Calculated properties

The point defect Bi_{Sb} in Ag2GeSbS4 (Pmn21) (1 in 4) was studied in DFT (r2SCAN) (remark: doubtful: the k-mesh, or the interpolation on it, may be too coarse), where its a equals 9.781 Å, its lattice constant b equals 6.210 Å, its lattice parameter c equals 6.013 Å, its mean dopant–neighbour distance over the 4 closest atoms equals 2.782 Å and its volume change per atom equals 1.129 %.

Ruddlesden-Popper Sr2HfO4 was studied in hybrid DFT (HSE06), where its a equals 4.079 Å, its lattice parameter c equals 12.73 Å, its volumetric mass density equals 6.551 g cm⁻³, its mean nearest-neighbour distance equals 2.156 Å and its Hf–neighbour distance averaged over the 6 closest atoms equals 2.054 Å.

Within DFT (PBEsol), Cd3Hg3SeTe5 (Pmm2) is found to have an a of 4.559 Å, a lattice constant b of 4.562 Å and a lattice parameter c of 19.22 Å.

Within DFT (PBEsol), the point defect Lu_{La} in La2Zr2O7 (Fd-3m) (1 in 8) is found to have an a of 10.71 Å, a mean dopant–neighbour distance over the 8 closest atoms of 2.541 Å and a volume change per atom of -0.662 %.

Within DFT (r2SCAN), CaMo6S8 (R-3) is found to have an a of 9.245 Å and a lattice parameter c of 11.37 Å. Experimentally, it has a = 9.19, c = 11.29 Å (rhombohedral, hexagonal axes).

Within DFT (r2SCAN), Nb2MnIn (P4/mmm) is found to have an a of 2.955 Å, a lattice parameter c of 7.782 Å, a volumetric mass density of 8.687 g cm⁻³, a mean nearest-neighbour distance of 2.696 Å and a Nb–neighbour distance averaged over the 4 closest atoms of 2.610 Å.

InGa7Sb8 (Cm) was studied in DFT (r2SCAN), where its a equals 7.570 Å, its lattice constant b equals 4.371 Å and its lattice parameter c equals 28.71 Å.

Within DFT (r2SCAN), Zn3S2Se (P3m1) is found to have an a of 3.874 Å and a lattice parameter c of 9.494 Å.

The point defect Ge_{Sn} (site 2 of 3) in AuCu2Sn3 (P-3m1) (1 in 18) was studied in DFT (r2SCAN), where its a equals 4.194 Å, its lattice parameter c equals 15.59 Å, its mean dopant–neighbour distance over the 6 closest atoms equals 2.680 Å and its volume change per atom equals -0.935 %.

Ti3Ir2Ge3 (P-62m) was studied in DFT (r2SCAN), where its a equals 7.073 Å and its lattice parameter c equals 2.921 Å.

Within DFT (PBEsol), Pt2GeSi (Pmma) is found to have an a of 4.898 Å, a lattice constant b of 4.902 Å, a lattice parameter c of 5.009 Å, a volumetric mass density of 13.56 g cm⁻³, a mean nearest-neighbour distance of 2.483 Å and a separation of the closest pair of atoms of 2.479 Å.

Zr2Ti5NiSi8 (Pm) was studied in DFT (r2SCAN), where its a equals 6.476 Å, its lattice constant b equals 3.670 Å and its lattice parameter c equals 10.20 Å.

Within DFT (r2SCAN), P substituting for Te in MgGa2Te4 (I-4) (1 in 20) is found to have an a of 6.181 Å, a lattice parameter c of 11.76 Å, a mean dopant–neighbour distance over the 3 closest atoms of 2.388 Å and a volume change per atom of -1.826 %.

Within DFT (r2SCAN), La2AgCu (Pmc21) is found to have an a of 4.811 Å, a lattice constant b of 5.826 Å, a lattice parameter c of 7.624 Å, a volumetric mass density of 6.982 g cm⁻³, a mean nearest-neighbour distance of 2.947 Å and a separation of the closest pair of atoms of 2.836 Å.

The point defect P_{Mg} in ilmenite-type MgGeO3 (1 in 8) was studied in DFT (r2SCAN), where its a equals 4.992 Å, its lattice parameter c equals 14.06 Å, its mean dopant–neighbour distance over the 6 closest atoms equals 2.170 Å and its volume change per atom equals 4.372 %.

Within r2SCAN+D3(BJ), the point defect Sb_{Te} (next to 1 Ti and 2 Zr) in HfZr2TiTe8 (P2/m) (1 in 16) is found to have an a of 6.632 Å, a lattice constant b of 7.861 Å, a lattice parameter c of 6.799 Å, a mean dopant–neighbour distance over the 3 closest atoms of 2.837 Å and a volume change per atom of -1.084 %.